DFT results

| Crystal | System | Method | Remark | log10[uptake rate on Ru(0001) / uptake rate on SiO2] at 150 °C |
|---|---|---|---|---|
| clean (0001) surface of ruthenium in comparison with amorphous SiO2 bearing 4.1 OH per square nanometer | initial uptake of tricarbonyl(trimethylenemethane)ruthenium after the inhibitor trimethoxy(propyl)silane (100 Pa; a full layer wherever it stays), precursor at 10 Pa | transition-state theory on rev-vdW-DF2//r2SCAN+rVV10 (no better than guessing on published processes) | this method missed its lab check on sticking probabilities; first steps on ideal surfaces, not a film's selectivity; one patch of a glass that a learned potential made; the reference surface relaxed to a lower form; the slab has a lower form; this approach missed its lab check on selectivity; uptake on Ru(0001) may be too high | -1.1 |